Computed values

Ta2VSi3C6 (P3m1) by r2SCAN+D3(BJ)-ATM → density of states within about 0.4 eV of the Fermi level 0.354 states/eV per atom
PdNiGeSi (Pmn21) by r²SCAN → density of states within about 0.4 eV of the Fermi level 0.279 states/eV per atom
VTi3Si4 (Pmmm) by PBE → density of states within about 0.4 eV of the Fermi level 0.634 states/eV per atom
Nb2W3C2N3 (P-6m2), substitutional P impurity at the C site (P_C), 1 out of 8 by PBE → density of states within about 0.4 eV of the Fermi level 0.289 states/eV per atom